Q: What does PBEsol give for HfMoN2 (space group P-6m2) (remark: doubtful: it includes the strain energy of another functional's geometry)?
A: The formation enthalpy is -1.1 eV atom⁻¹.

Task: estimate the MACE-MPA-0 (machine-learned potential) result for intermetallic W2Co5Mo (space group Cmmm, orthorhombic).
Answer: formation enthalpy 0.1 eV atom⁻¹

Task: estimate the PBE result for FeCoB (iron cobalt boride) (space group Fmmm, orthorhombic) (remark: doubtful: it includes the strain energy of another functional's geometry).
Answer: formation enthalpy -0.3 eV atom⁻¹

Task: estimate the optB88-vdW result for VSnSe4 (vanadium tin selenide) (space group P2/m, monoclinic) (remark: doubtful: it includes the strain energy of another functional's geometry).
Answer: formation enthalpy -0.5 eV atom⁻¹